Computed values

| compound | symmetry | theory | remark | energy of mixing from LuBO3 and TiBO3 in the R-3c structure [meV/atom] |
|---|---|---|---|---|
| LuTiB2O6 | R-3 | SCAN | doubtful: it includes the strain energy of another functional's geometry | 12.69 |